Calculated properties

rev-vdW-DF2 predicts that the reaction IrCp(CO)2* → Ir(CO)2* + (Cp)* on Ir(211) precovered with 7.7 NH per nm² (lateral cell area: 1.82 nm²) (remark: this method missed its lab check on clean surfaces' barriers; the barrier may be too high, as the path starts above the reactants' lowest state; the clean surface's value is doubtful) has a transition-state energy relative to that on the clean surface, both referenced to the gas phase of 2.65 eV.

r²SCAN+rVV10//rev-vdW-DF2 gives the reaction N₂O* → N₂* + O* on Ru(0001) precovered with 0.6 p-cymene per nm² (1.59 nm² cell, cymene: p-cymene) (remark: the same calculation in rev-vdW-DF2 missed its lab check on clean surfaces' barriers; the clean surface's value is doubtful; the clean surface's cell may differ in width) a transition-state energy relative to that on the clean surface, both referenced to the gas phase of 0.04 eV.